Calculated properties

compound	symmetry	functional	magnetization μ_0M (r2SCAN) [T]
Mn2Ir4ZnGa	P4/mmm	r2SCAN	0.00
W2FeB2	P4/mbm	r2SCAN	0.00